magnesium scandium zirconium carbide MgScZr2C in P4/mmm, indium at the magnesium position, 1 of 8 replaced
functional: HSE
electronic density of states near the Fermi level (within about 0.4 eV): 0.388 states/eV per atom

AuCu4Sn3 in Pmm2, Ag substituting for Au, 1 in 4
functional: r²SCAN
electronic density of states near the Fermi level (within about 0.4 eV): 0.386 states/eV per atom

Y6Ge2BiTe3 in C2/m, neutral antisite bismuth on the tellurium sublattice (site 1 of 2), calculated in a cell of 36 atoms
functional: BEEF-vdW
electronic density of states near the Fermi level (within about 0.4 eV): 0.216 states/eV per atom

NiSiP2 in P3m1, gallium at the silicon position, 1 of 9 replaced
functional: GGA-PBEsol
electronic density of states near the Fermi level (within about 0.4 eV): 0.363 states/eV per atom

magnesium lanthanum rhodium silicide MgLaRhSi2 in I-4m2, germanium at the silicon position, 1 of 10 replaced
functional: HSE
electronic density of states near the Fermi level (within about 0.4 eV): 0.336 states/eV per atom

Zr3NbC2N2 in R-3m
functional: GGA-PBEsol
electronic density of states near the Fermi level (within about 0.4 eV): 0.308 states/eV per atom

B5N4As in Imm2, Si substituting for B (next to 4 N), 1 in 25
functional: r²SCAN
electronic density of states near the Fermi level (within about 0.4 eV): 0.043 states/eV per atom

Hf2ZrN in C2/m
functional: r²SCAN
electronic density of states near the Fermi level (within about 0.4 eV): 0.615 states/eV per atom

Sr-In-Bi compound SrInBi2 in P4/mmm, neutral antisite strontium on the indium sublattice, calculated in a cell of 32 atoms
functional: DFT-LDA
electronic density of states near the Fermi level (within about 0.4 eV): 0.471 states/eV per atom

Rh-Ir-Pt compound Rh2Ir3Pt3 in C222
functional: HSE
electronic density of states near the Fermi level (within about 0.4 eV): 0.874 states/eV per atom
shear modulus (VRH average): 159.0 GPa
Hill Young's modulus EH: 410.7 GPa
max. Γ phonon freq. (computed cell): 228.5 cm^-1
mixing enthalpy with respect to I4/mmm RhPt3 and I4/mmm RhIr3: 32.08 meV per atom
Poisson's ratio νH in the Hill approximation: 0.292

Sr-Ca-La-Ru compound SrCa2LaRu in P4/mmm, neutral antisite lanthanum on the ruthenium sublattice, calculated in a cell of 30 atoms
functional: HSE
electronic density of states near the Fermi level (within about 0.4 eV): 0.697 states/eV per atom

barium aluminum oxide Ba3AlO5 in I4/mcm, zinc at the aluminum position, 1 of 8 replaced
functional: r²SCAN
electronic density of states near the Fermi level (within about 0.4 eV): 0.844 states/eV per atom

Sr5Pt2Sn in Fmmm, Zn substituting for Pt, 1 in 8
functional: HSE12s
electronic density of states near the Fermi level (within about 0.4 eV): 0.523 states/eV per atom

Fe3ZnC in Pm-3m, Au substituting for Zn, 1 in 8
functional: r2SCAN+rVV10
electronic density of states near the Fermi level (within about 0.4 eV): 0.772 states/eV per atom
spin polarisation near the Fermi level: -55.59 %
largest local spin magnetic moment μ_spin: 2.493 Bohr magnetons

uranium antimonide in Fm-3m, zirconium at the uranium position, 1 of 16 replaced
functional: DFT-LDA
electronic density of states near the Fermi level (within about 0.4 eV): 3.364 states/eV per atom
spin polarisation near the Fermi level: 80.01 %
net spin magnetic moment per cell: 37.65 Bohr magnetons
largest local spin magnetic moment μ_spin: 2.193 Bohr magnetons

copper bismuth oxide Cu7BiO12 in Im-3
functional: DFT-LDA
electronic density of states near the Fermi level (within about 0.4 eV): 0.472 states/eV per atom

Fe-Co-Ga compound FeCo2Ga4 in I4/mmm
functional: DFT-LDA
electronic density of states near the Fermi level (within about 0.4 eV): 0.580 states/eV per atom
spin polarisation near the Fermi level: -3.93 %
largest local spin magnetic moment μ_spin: 0.423 Bohr magnetons

nickel monosilicide in Pmmn
functional: HSE03
electronic density of states near the Fermi level (within about 0.4 eV): 0.220 states/eV per atom

Pt-Ag compound Pt5Ag3 in Cmmm, neutral silver vacancy (next to 4 Ag and 8 Pt), calculated in a cell of 32 atoms
functional: HSE
electronic density of states near the Fermi level (within about 0.4 eV): 0.595 states/eV per atom

calcium platinum aluminum silicide Ca2Pt3AlSi4 in C222, palladium at the platinum position (4-fold site), 1 of 9 replaced
functional: OFR2
electronic density of states near the Fermi level (within about 0.4 eV): 0.351 states/eV per atom

Zr8Ga4CN3 in P-3m1, neutral antisite gallium on the zirconium sublattice (site 3 of 4), calculated in a cell of 48 atoms
functional: MS-B86bl
electronic density of states near the Fermi level (within about 0.4 eV): 0.345 states/eV per atom

Ba-Zn-Ga compound BaZn3Ga4 in P4/mmm, neutral gallium vacancy, calculated in a cell of 32 atoms
functional: HSE
electronic density of states near the Fermi level (within about 0.4 eV): 0.363 states/eV per atom

Mn-Fe-Ni-Ga compound MnFeNiGa in F-43m, cadmium at the gallium position, 1 of 8 replaced
functional: GGA-PBEsol
electronic density of states near the Fermi level (within about 0.4 eV): 0.781 states/eV per atom
spin polarisation near the Fermi level: 53.18 %
net spin magnetic moment per cell: 31.25 Bohr magnetons
largest local spin magnetic moment μ_spin: 2.812 Bohr magnetons

Hf2Zr5MoC4N4 in Fmm2, short dopant–dopant distance
functional: r2SCAN+SOC
electronic density of states near the Fermi level (within about 0.4 eV): 0.252 states/eV per atom